First-principles data

Compound, Symmetry, Theory, Result
Co₂TiTe₃, No. 11, r2SCAN+rVV10, nearest-neighbour Co–Te distance 2.53 angstrom; nearest-neighbour Co–Ti distance 2.59 angstrom
Ca₃Al₂Ge₄, No. 12, DFT (r2SCAN), Vzz(Al) 0.90 ×10²¹ V/m²; asymmetry parameter of the electric field gradient at Al 0.57; absolute value of the nuclear quadrupole coupling constant of aluminum 3.18 MHz; maximum aluminum nuclear quadrupole resonance (NQR) frequency 0.903 MHz